Computed values

[LC-ωPBE-D3(BJ)/SMD//B3LYP-D4] Ge–Si bond cleavage in Ge(SiH3)(OH)2-SiH3 (a cluster model of SiGe) by F⁻ in aqueous solution, no further explicit waters, etchant at 1 mol/L, associative path (remark: this method missed its lab check; with so few waters the separated reactants lie too high, so the etchant seems too reactive): Gibbs energy of the product complex relative to the separated reactants (25 °C) = -20.2 kJ/mol
[LC-ωPBE-D3(BJ)/SMD//B3LYP-D4] aqueous cleavage of the B-O bond of B(OH)2-OSi(OH)3 (a cluster model of borosilicate glass) by water (helped by F⁻), 3 further explicit waters, etchant at 1 mol/L, associative path (remark: this method missed its lab check): Gibbs energy of the product complex relative to the separated reactants (25 °C) = 7.9 kJ/mol
[r²SCAN-D4/SMD//B3LYP-D4] HF2⁻-induced splitting of SiF3-GeH3 (SiGe model cluster) at its Si–Ge bond under aqueous conditions, 3 further explicit waters, etchant at 1 mol/L, associative path (remark: this method missed its lab check; a structure keeps a stray imaginary mode): Gibbs energy of the product complex relative to the separated reactants (25 °C) = -143.4 kJ/mol
[r²SCAN-D4/SMD//B3LYP-D4] HF-mediated Ga–P bond scission in the GaP model cluster Ga(OH)2(H2O)-PH2 in water, no further explicit waters, etchant at 1 mol/L, a path on which the metal first binds the new group (remark: this method missed its lab check; includes the metal's uptake of water; the metal may hold too few waters): Gibbs energy of the product complex relative to the separated reactants (25 °C) = -41.3 kJ/mol